Simulation summary

* C<sub>18</sub>H<sub>12</sub>Br<sub>4</sub> (P-1): TM hole eff. mass (directional harmonic avg.) 0.572 m₀
* ruthenium tetroxide (C2/c): rev-vdW-DF2 cell volume per atom 15.3 Å³ per atom
* Pb<sub>3</sub>Te<sub>4</sub> (R-3m): rev-vdW-DF2 a-axis lattice constant 4.478 Å, c 41.49 Å, calculated density 7.825 g/cc, mean nearest-neighbour distance 3.159 Å
* Cu2ZnSnS2Se2 (P1), P1 order with 50% unlike pairs: PET-OMat-S (machine-learned potential) cell volume per atom 22.1 Å³ per atom
* Mg<sub>2</sub>S<sub>3</sub>SeSn<sub>2</sub> (R-3m): r2SCAN calculated density 4.397 g/cc, mean nearest-neighbour distance 2.759 Å, a-axis lattice constant 3.910 Å, c 39.45 Å, average distance from the Mg site to its 6 nearest neighbors 2.673 Å
* Sr2CN2F2 (P-3m1): rSCAN conduction-band effective mass 0.61 m₀
* BaSr2FeO5 (Immm), spins ferromagnetic: r2SCAN (remark: doubtful: the k-mesh, or the interpolation on it, may be too coarse) net magnetization 0.31 μB/atom
* B<sub>2</sub>BaO<sub>6</sub>Sc (R-3), uniaxial [1-100] strain of +1%: PBEsol cell volume per atom 12.9 Å³ per atom